First-principles data

rev-vdW-DF2 gives CsRbCd2Br6 (space group Fm-3m, no. 225) an enthalpy of formation of -1.48 eV/atom.
WC gives the Pt3Hg(111) surface (space group Pm-3m, no. 221) (11.5 Å film) (remark: doubtful: it includes the strain energy of another functional's geometry) a specific surface energy of 1.30 J m-2.
SevenNet-0 (machine-learned potential) predicts that a sheet of WTe2 (space group Pmn21) (1 layer) (remark: doubtful: it includes the strain energy of another functional's geometry) has an enthalpy of formation of -0.20 eV/atom.
rVV10 gives a sheet of BiSb7S6Se6 an enthalpy of formation of -0.26 eV/atom.
PBE predicts that the V2Al5(100) surface (space group P4/mbm, no. 127) (13.4 Å film) has a N(E) within ~0.2 eV of EF of 0.878 states/eV per atom.
PBE predicts that a (10-10) film of Pd (about 9 Å thick, with Co for the outermost Pd) has a N(E) within ~0.2 eV of EF of 1.554 states/eV per atom, an electron spin polarization in an energy window around EF of -77.35 % and a largest atomic spin magnetic moment of 2.053 μ_B.
In the lab, Nb2O5 (phase not stated) shows an electron affinity of 4.25 eV (from conduction band minimum versus vacuum). PBE gives the (100) surface of R-Nb2O5 (space group C2/m) (6.5 Å film) an electron affinity of 3.75 eV.
PBEsol predicts that Ga2Al3As3Sb2 (space group Cm, no. 8) has an a of 7.192 Å, a unit cell dimension b of 4.152 Å and a cell parameter along the c axis of 17.14 Å.